Computed values

[r2SCAN-D4//ωB97X-D3(BJ)] gas-phase DEA pathway from BF2(OH) to the fragment anion OH⁻ and its neutral counterpart BF2 (remark: not checked against measurements): thermochemical threshold energy at 0 K = 4.57 eV
[detailed balance with unit sticking on rev-vdW-DF2] Ta(N(CH3)2)5 on Si-terminated TaSi2(10-12) (remark: this method missed its lab check on binding energies): log10 of the desorption rate constant in s⁻¹ (200 °C) = 8.6, log10 of the desorption rate constant in s⁻¹ (300 °C) = 10.3, log10 of the desorption rate constant in s⁻¹ (400 °C) = 11.4